According to r²SCAN+rVV10, C6H6N6O3 (P2_1/m) has a formation enthalpy of 0.09 eV atom⁻¹.

According to DFT-r2SCAN, Na2MgPaS4 (P2/m) has a formation enthalpy of -1.70 eV atom⁻¹.

At the DFT-r2SCAN level, Sr7Al10 (R-3m) shows a formation enthalpy of -0.29 eV atom⁻¹.

According to r²SCAN+rVV10, AgPbOBr (P4/nmm) has a formation enthalpy of -0.78 eV atom⁻¹.

According to DFT-r2SCAN, Ag2Mg(SeO3)2 (C2/m) has a formation enthalpy of -1.04 eV atom⁻¹.

At the r²SCAN+rVV10 level, TlPbSnBr5 (C2/c) shows a formation enthalpy of -0.88 eV atom⁻¹.

At the DFT-r2SCAN level, CaCuZn3 (Cmcm) shows a formation enthalpy of -0.20 eV atom⁻¹.

At the DFT-r2SCAN level, AuRh2Se4 (Fd-3m) shows a formation enthalpy of -0.41 eV atom⁻¹.

According to DFT-r2SCAN, Ce2Co3Ge5 (Ibam) has a formation enthalpy of -0.54 eV atom⁻¹.

At the DFT-r2SCAN level, Ho7Au2Te2 (C2/m) shows a formation enthalpy of -0.97 eV atom⁻¹.

At the DFT-r2SCAN level, VW3Mo8 (Immm) shows a formation enthalpy of -0.04 eV atom⁻¹.

At the DFT-r2SCAN level, Fe3PtSb8 (P2/m) shows a formation enthalpy of -0.07 eV atom⁻¹.